According to DFT (LDA), the (11-20) surface of Y2CuAs2 (P63/mmc) (4.1 Å film) has a work function φ of 3.92 eV.
At the DFT-HSE06 level, Gd3CuO6 (P-1) shows a largest on-site spin moment of 6.927 μ_B.
At the r²SCAN+D3(BJ)-ATM level, the (11-20) surface of hexagonal Y4SnC2Bi (P-6m2) (7.2 Å slab) shows an electronic density of states near the Fermi level (within about 0.2 eV) of 0.303 states/eV per atom.
At the PET-OMAD-S (machine-learned potential) level, the (1 0 0) surface of tetragonal Nb6WRh intermetallic (I4/mmm) (9.1 Å slab) shows a surface energy per unit area of 2.31 J/m².
At the r²SCAN+D3(BJ) level, a sheet of ZnSbI (Cmcm) (2 layers) shows a CBM depth below vacuum of 4.03 eV.
According to OFR2, a bismuth substitutional on tellurium (site 2 of 7) in monoclinic cadmium mercury telluride (CdHg6Te7) (Cm) (1 of 21 replaced) has a calculated gap between the highest occupied and lowest unoccupied levels of 0.000 eV.
According to DFT-PBEsol, Mo3GeSi5 (Imm2) has a formation energy from the elements of -0.53 eV atom⁻¹.
At the DFT (LDA) level, orthorhombic HgZnMg2Se2Te2 (Amm2) (remark: doubtful: it includes the strain energy of another functional's geometry) shows a formation energy referenced to the Amm2 phases of Zn3HgSe2Te2 and Mg3HgSe2Te2 of 11.91 meV per atom.
At the PET-MAD-S 1.6 (machine-learned potential) level, orthorhombic TaNbVW9 intermetallic (Imm2) shows an average volume per atom of 16.1 A^3/atom.
At the DFT-HSE06 level, tetragonal Ta3Ni2 intermetallic (I4/mmm) shows an electronic density of states near the Fermi level (within about 0.4 eV) of 0.566 states/eV per atom.
According to DFT-r2SCAN, a neutral indium antisite on the iridium site (14-fold site) in tetragonal Ir3RhIn4 intermetallic (I4/mmm) (32 atoms/cell) has an electronic density of states near the Fermi level (within about 0.4 eV) of 0.495 states/eV per atom.
According to DFT-HSE06, a (100) film of SrScSn (about 7 Å thick (on the ordered crystal's own axes), with Mn for the outermost Sc) has a work function φ of 3.17 eV.
According to HSE06+D3(BJ), an ultrathin sheet of monoclinic nickel tantalum selenide (NiTa2Se6) (C2/m) (N = 2 layers) (remark: doubtful) has a work function φ of 5.23 eV.
At the DFT-HSE06 level, monoclinic hafnium tungsten palladium silicide (HfW3Pd4Si4) (Pm) shows an average volume per atom of 14.7 A^3/atom.
According to DFT-r2SCAN, the (001) surface of Ta2V2C3 (C2/m) (14.9 Å film) has a work function φ of 3.77 eV.
According to DFT-r2SCAN, a zinc substitutional on cobalt (site 3 of 7) in trigonal FeCo7Ni2 intermetallic (P3m1) (dopant: Zn, 14.3%) has an electronic density of states near the Fermi level (within about 0.4 eV) of 0.642 states/eV per atom, a spin polarization near E_F of -57.22 % and a largest on-site spin moment of 2.755 μ_B.